Calculated properties

AMSET without the carriers' screening of phonons (r2SCAN's bands fitted to HSE06's, with spin-orbit coupling) predicts that rhombohedral Bi1 In1 Se3 (R3m) has a peak power factor with electrons at 600 K by AMSET along the best axis of 5.1 μW/(cm K²), a conductivity with 10¹⁹ electrons per cm³ at 600 K by AMSET of 51 S/cm and a mobility with 10¹⁹ electrons per cm³ at 600 K by AMSET of 32 cm²/(V s).
AMSET without the carriers' screening of phonons (r2SCAN's bands fitted to HSE06's, with spin-orbit coupling) gives monoclinic Ag1 Au1 Se3 Si1 (Cc) a peak power factor with electrons at 600 K by AMSET along the best axis of 7.5 μW/(cm K²), a conductivity with 10¹⁹ electrons per cm³ at 600 K by AMSET of 46 S/cm and a mobility with 10¹⁹ electrons per cm³ at 600 K by AMSET of 29 cm²/(V s).